Calculated properties

| crystal | symmetry | case | functional | remark | hole mass (harmonic mean over directions) [m_e] |
|---|---|---|---|---|---|
| SrTiO3 | Imma | under biaxial strain of -2.4% in the (001) plane | GGA-PBE | doubtful | 1.473 |